formula & space group & system & method & result \\
\hline
BaZr8Te9 & P-6m2 & - & r2SCAN & shear modulus μ 44 GPa; Young's modulus 113 GPa \\
Sb4B3N3 & P321 & - & HSE06 & calculated direct gap Eg^dir 0.28 eV; calculated energy gap including spin-orbit interaction 0.00 eV \\
WRe3ON7H4 & Pm & scheme: MBD-FI, parts: layers & HSE06+TS (on r²SCAN+rVV10's structures) & exfoliation energy from HSE06 with the Tkatchenko–Scheffler correction 149.3 meV Å⁻² \\
LiNi2MnO4 & Cmmm & - & r²SCAN+U & calculated E_gap 1.08 eV \\